Calculated properties

compound, case, method, remark, change in work function on coating [eV]
bare (100)-oriented TiN surface, "ordered monolayer of the alkyne C6H10 (R-C≡CH → RCC* + ½ H2, R = butyl), 2-molecule cell, 3.2 molecules/nm²", r2SCAN+rVV10 on rev-vdW-DF2 geometries, this kind of calculation missed its lab check; such changes were mostly too negative, 0.89